Computed values

uncovered (0001) face of ruthenium, surface Ru atom (bonded to H and 9 Ru, and to C of the adsorbate; 0.1 Å above the adsorbate-free surface's top heavy atom) beside reacted Hf(MeCp)2Me(OMe) (split into C13H17HfO (on Ru) and CH3 (on Ru)), adsorption density 0.63 nm⁻² by r2SCAN ΔSCF on r2SCAN+rVV10 geometries (remark: its lab check passed, but had no case like this; other products may be lower) -> BE(Ru 3d5/2) relative to the Fermi edge with single-line experimental calibration 279.67 eV, Ru 3d5/2 BE shift from the substrate signal -0.32 eV, Ru 3d5/2 core-level shift excluding final-state screening, relative to the same line of the substrate -0.29 eV, screening component of the substrate-referenced ruthenium 3d5/2 binding-energy shift -0.03 eV